When the reaction Si-O + NH3 → Si-NH2 + H-O of one molecule with one Si-O bond in a-Hf2Si2O5N2 (reacting bond Si–O, d = 1.61 Å, one site picked for a low TS, attacked Si: 3 O, 1 N neighbours, leaving O: 1 Si, 1 Hf neighbours at 166° to the bond) is calculated with transition-state theory on r²SCAN+rVV10 (remark: not checked against measurements; a learned potential made the glass; other bonds change too; the search is unsure in glasses with a metal; the highest of 2 saddles; includes the molecule's move from another atom, where it may react more easily; the attacked bond doesn't fully break; a higher saddle may lie on the way; no tunnelling or back reaction), the log10 of the reaction rate constant k in s⁻¹ at 400 °C, starting from the molecular precursor state beside the bond is 4.1 and the log10 of the reaction rate constant k in s⁻¹ at 900 °C, starting from the molecular precursor state beside the bond is 7.8.
When O migration toward the surface in the Si/Ti-terminated C54-TiSi2(131) slab (axes a < b < c, the most weakly bound atom of an adsorbed layer of 9.5 O atoms/nm² (7 per cell), with the others left on the surface, from its most stable site up to 2.15 Å deep to that on the surface) is calculated with r²SCAN+rVV10 + harmonic transition-state theory on rescaled rev-vdW-DF2 geometries and vibrations (remark: not checked against measurements), the log₁₀ rate constant (s⁻¹) at 200 °C is 4.8, the log₁₀ rate constant (s⁻¹) at 300 °C is 6.2 and the log₁₀ rate constant (s⁻¹) at 400 °C is 7.3.
When boron ingress at the Si/Ti-terminated (210) face of TiSi (axes b < c < a, 1.0 B atoms/nm², from its most stable site up to 2.15 Å deep to that 2.15 to 4.3 Å deep) is calculated with RPBE + harmonic transition-state theory on rescaled rev-vdW-DF2 geometries and vibrations (remark: not checked against measurements; run without spin, though it may be magnetic; a host atom moved far off its site), the log₁₀ rate constant (s⁻¹) at 200 °C is -16.7, the log₁₀ rate constant (s⁻¹) at 300 °C is -11.6 and the log₁₀ rate constant (s⁻¹) at 400 °C is -8.0.
When nitrogen ingress at the Al/Ir-terminated (110) face of IrAl (initial state: most stable subsurface site down to 2.15 Å, final state: most stable site 2.15–4.3 Å deep, moving atom: the most weakly adsorbed of 3 N per cell (5.9 nm⁻²), others remain adsorbed) is calculated with BEEF-vdW + harmonic transition-state theory on rescaled rev-vdW-DF2 geometries and vibrations (remark: not checked against measurements; the layer reconstructs the surface, and other reconstructions may be lower), the log₁₀ rate constant (s⁻¹) at 200 °C is -11.2, the log₁₀ rate constant (s⁻¹) at 300 °C is -7.0 and the log₁₀ rate constant (s⁻¹) at 400 °C is -4.1.
We ran rev-vdW-DF2 + harmonic transition-state theory on inward diffusion of N at the Al/Ru-terminated RuAl(110) surface (1.3 N atoms/nm², from its most stable site up to 2.15 Å deep to that 2.15 to 4.3 Å deep) (remark: not checked against measurements) and found that its log₁₀ rate constant (s⁻¹) at 200 °C is -2.2, its log₁₀ rate constant (s⁻¹) at 300 °C is 0.5 and its log₁₀ rate constant (s⁻¹) at 400 °C is 2.4.
We ran r²SCAN+rVV10 + harmonic transition-state theory on rescaled rev-vdW-DF2 geometries and vibrations on B out-diffusion at Si-terminated ZrSi2(021) (axes c < a < b, 1.6 B atoms/nm², from its most stable site 2.58 to 5.16 Å deep to that up to 2.58 Å deep) (remark: not checked against measurements; metastable, as a structure with a displaced host atom lies lower; the saddle leads to a state with a displaced host atom) and found that its log₁₀ rate constant (s⁻¹) at 200 °C is 5.5, its log₁₀ rate constant (s⁻¹) at 300 °C is 6.8 and its log₁₀ rate constant (s⁻¹) at 400 °C is 7.6.
When inward diffusion of N at the Ru(10-10) surface (the most weakly bound atom of an adsorbed layer of 4.3 N atoms/nm² (3 per cell), with the others left on the surface, from its most stable site on the surface to that up to 2.15 Å deep) is calculated with BEEF-vdW + harmonic transition-state theory on rescaled rev-vdW-DF2 geometries and vibrations (remark: not checked against measurements), the log₁₀ rate constant (s⁻¹) at 200 °C is -3.5, the log₁₀ rate constant (s⁻¹) at 300 °C is -0.6 and the log₁₀ rate constant (s⁻¹) at 400 °C is 1.4.
We ran transition-state theory on r²SCAN+rVV10 on the reaction Si-O + NH3 → Si-NH2 + H-O of one molecule with one Si-O bond in amorphous Si30B8O72 (borosilicate glass, 4 B : 15 Si) (at one 1.62 Å bond in a linkage with Si–O–B angle 126°, chosen for a low saddle-point energy, nearest neighbours 4 O for the attacked Si and 1 B plus 1 Si for the leaving O) (remark: not checked against measurements; the glass is a bond-switching model; may be several orders of magnitude too high; the highest of 2 saddles; rough, as the saddle's unstable mode wasn't resolved; a higher saddle may lie on the way; no tunnelling or back reaction) and found that its log10 of the reaction rate constant k in s⁻¹ at 25 °C, starting from the molecular precursor state beside the bond is -3.9 and its log10 of the number of reactions per bond per second at 25 °C when equilibrated with the gas at 1 bar is -7.6.
When the reaction Zn-O + H2 → Zn-H + H-O of one molecule with one Zn-O bond in a-Zn2SiO4 (one reaction site selected for a low transition state, bond length 3.36 Å, 3 O on the attacked Zn, 1 Si and 2 Zn on the leaving O, angles to that bond at O of 65°, 113° and 139°) is calculated with transition-state theory on r²SCAN+rVV10 (remark: not checked against measurements; a learned potential made the glass; other bonds change too; may be several orders of magnitude too high; the search is unsure in glasses with a metal; reducing the cations instead may be far more favourable; the attacked bond doesn't fully break; a higher saddle may lie on the way; no tunnelling or back reaction), the log10 of the reaction rate constant k in s⁻¹ at 25 °C, starting from the molecular precursor state beside the bond is 7.7.
We ran transition-state theory on r²SCAN+rVV10 on the reaction Si-C + CH3OH → Si-OCH3 + H-C of one molecule with one Si-C bond in amorphous SiBCN with 8 at.% H (Si28B24N54C8H10 model) (a single typical 1.81 Å bond between the attacked Si (bound to 2 N, 2 C) and the leaving C (bound to 2 B, 2 Si, angles to the bond 81°, 104°, 132°)) (remark: not checked against measurements; the glass is a bond-switching model; other bonds change too; this glass's gap and easiest reactions may be those of defects; rough, as the saddle's unstable mode wasn't resolved; the attacked bond doesn't fully break; no tunnelling or back reaction) and found that its log10 of the reaction rate constant k in s⁻¹ at 400 °C, starting from the molecular precursor state beside the bond is -9.2, its log10 of the number of reactions per bond per second at 400 °C when equilibrated with the gas at 1 bar is -11.6, its log10 of the reaction rate constant k in s⁻¹ at 900 °C, starting from the molecular precursor state beside the bond is -0.2 and its log10 of the number of reactions per bond per second at 900 °C when equilibrated with the gas at 1 bar is -4.9.
When inward diffusion of C at the Al-terminated Al3Ta(110) surface (1.4 C atoms/nm², from its most stable site up to 2.15 Å deep to that 2.15 to 5 Å deep) is calculated with RPBE + harmonic transition-state theory on rescaled rev-vdW-DF2 geometries and vibrations (remark: not checked against measurements; a whole plane shifted sideways, so it may depend on the slab's size; a lower route may have been missed), the log₁₀ rate constant (s⁻¹) at 200 °C is -13.3, the log₁₀ rate constant (s⁻¹) at 300 °C is -8.7 and the log₁₀ rate constant (s⁻¹) at 400 °C is -5.4.
We ran transition-state theory on r²SCAN+rVV10 on the reaction Ge-S + NH3 → Ge-NH2 + H-S of one molecule with one Ge-S bond in a-GeS2 (a single typical 2.21 Å bond between the attacked Ge (bound to 4 S) and the leaving S (bound to 2 Ge, bond angle 99°)) (remark: not checked against measurements; a learned potential made the glass; may be several orders of magnitude too high; no tunnelling or back reaction) and found that its log10 of the reaction rate constant k in s⁻¹ at 25 °C, starting from the molecular precursor state beside the bond is -13.5 and its log10 of the number of reactions per bond per second at 25 °C when equilibrated with the gas at 1 bar is -13.5.
We ran BEEF-vdW + harmonic transition-state theory on rescaled rev-vdW-DF2 geometries and vibrations on outward diffusion of O at the Cu(100) surface (the most weakly bound atom of an adsorbed layer of 5.1 O atoms/nm² (3 per cell), with the others left on the surface, from its most stable site up to 2.15 Å deep to that on the surface) (remark: not checked against measurements) and found that its log₁₀ rate constant (s⁻¹) at 200 °C is 8.5, its log₁₀ rate constant (s⁻¹) at 300 °C is 9.2 and its log₁₀ rate constant (s⁻¹) at 400 °C is 9.8.
We ran transition-state theory on r²SCAN+rVV10 on the reaction Si-O + H2 → Si-H + H-O of one molecule with one Si-O bond in a-Al2SiO5 (attack on Si with 4 O ligands, at one bond of length 1.57 Å selected for a low TS, leaving O attached to 1 Si and 1 Al at 121° relative to the bond) (remark: not checked against measurements; a learned potential made the glass; other bonds change too; the search is unsure in glasses with a metal; the attacked bond doesn't fully break; no tunnelling or back reaction) and found that its log10 of the reaction rate constant k in s⁻¹ at 400 °C, starting from the molecular precursor state beside the bond is 0.5, its log10 of the number of reactions per bond per second at 400 °C when equilibrated with the gas at 1 bar is -6.8, its log10 of the reaction rate constant k in s⁻¹ at 900 °C, starting from the molecular precursor state beside the bond is 5.3 and its log10 of the number of reactions per bond per second at 900 °C when equilibrated with the gas at 1 bar is -1.3.
We ran BEEF-vdW + harmonic transition-state theory on rescaled rev-vdW-DF2 geometries and vibrations on near-surface diffusion of atomic N into the W(100) slab (1.2 nitrogen atoms nm⁻², surface to subsurface (depth ≤ 2.15 Å), most stable site in each region) (remark: the same calculation in rev-vdW-DF2 missed its lab check) and found that its log₁₀ rate constant (s⁻¹) at 200 °C is -36.0, its log₁₀ rate constant (s⁻¹) at 300 °C is -27.5 and its log₁₀ rate constant (s⁻¹) at 400 °C is -21.5.
We ran r²SCAN+rVV10 + harmonic transition-state theory on rescaled rev-vdW-DF2 geometries and vibrations on inward diffusion of C at the ferromagnetic Co(0001) surface (2.1 C atoms/nm², from its most stable site up to 2.15 Å deep to that 2.15 to 4.3 Å deep) (remark: the same calculation in rev-vdW-DF2 missed its lab check; a lower route may have been missed) and found that its log₁₀ rate constant (s⁻¹) at 200 °C is -7.3, its log₁₀ rate constant (s⁻¹) at 300 °C is -3.7 and its log₁₀ rate constant (s⁻¹) at 400 °C is -1.2.
We ran transition-state theory on r²SCAN+rVV10 on the reaction B-O + H2S → B-SH + H-O of one molecule with one B-O bond in borophosphosilicate glass with three B and two P to 14 Si (modelled as Si28B6P4O75) (at one 1.36 Å bond picked as typical, with the attacked B bonded to 3 O, and the leaving O to 1 B and 1 Si at an angle of 137° to the bond) (remark: not checked against measurements; the glass is a bond-switching model; may be several orders of magnitude too high; the attacked bond doesn't fully break; no tunnelling or back reaction) and found that its log10 of the reaction rate constant k in s⁻¹ at 25 °C, starting from the molecular precursor state beside the bond is -15.9 and its log10 of the number of reactions per bond per second at 25 °C when equilibrated with the gas at 1 bar is -26.2.
When the reaction Si-CH3 + CH3OH → Si-OCH3 + CH4 of one molecule with one Si-CH3 bond in organosilicate glass (SiCOH) with one methyl group to each Si (modelled as Si22C22O33H66) (at one 1.85 Å bond picked for a low transition state, with the attacked Si bonded to 2 O and 2 C, and the leaving C to 3 H and 1 Si at angles of 111°, 111° and 112° to the bond) is calculated with transition-state theory on r²SCAN+rVV10 (remark: not checked against measurements; the glass is a bond-switching model; may be several orders of magnitude too high; no tunnelling or back reaction), the log10 of the reaction rate constant k in s⁻¹ at 25 °C, starting from the molecular precursor state beside the bond is -16.5 and the log10 of the number of reactions per bond per second at 25 °C when equilibrated with the gas at 1 bar is -19.1.